Simulation summary

compound & case & theory & mean distance from H to 2 Al neighbours (for the defect's H) [Å] \\
\hline
AlN & Hf-H pair (Hf_Al–H_i), defect charge 0, Cs point symmetry & PBEsol at r²SCAN's lattice & 1.820 \\